With DFT-LDA, we obtain for Ta4MnSi (P4/mcc) (remark: doubtful: it includes the strain energy of another functional's geometry) a formation energy from the elements of -0.3 eV/atom. Calculations on La4Y4Sc (I4/mmm) with GGA-PBEsol yield a formation energy from the elements of 0.0 eV/atom. With HSE06+D3(BJ), we obtain for TiVSn2S8 (P2/m) (remark: doubtful: it includes the strain energy of another functional's geometry) a formation energy from the elements of -0.9 eV/atom. With r2SCAN+SOC, we obtain for Zr3IrRh2Zn3 (P-62m) (remark: doubtful: it includes the strain energy of another functional's geometry) a formation energy from the elements of -0.7 eV/atom. With r2SCAN+SOC, we obtain for Hf2Zr3C5 (C2/m) (remark: doubtful: it includes the strain energy of another functional's geometry) a formation energy from the elements of -1.1 eV/atom. Calculations on a sheet of ZrBrCl (P21/m) (1 layer) with r2SCAN+D3(BJ) yield a formation energy from the elements of -1.8 eV/atom. With GGA-PBEsol, we obtain for SrRuO3 (P63/mmc) (remark: doubtful) a formation energy from the elements of -1.9 eV/atom. Calculations on AgSb2Te4 (R-3m) with optB88-vdW yield a formation energy from the elements of -0.1 eV/atom. With HSE, we obtain for CaLa2Ni4Ga2 (C2/m) (remark: doubtful: it includes the strain energy of another functional's geometry) a formation energy from the elements of -0.5 eV/atom. Calculations on ZrGeO4 (I41/amd) with HSE yield a formation energy from the elements of -2.7 eV/atom. With GGA-PBEsol, we obtain for Co4Ni4CuRu5 (Pm) a formation energy from the elements of 0.2 eV/atom. With r²SCAN, we obtain for PdIn2 (Fm-3m) a formation energy from the elements of -0.5 eV/atom.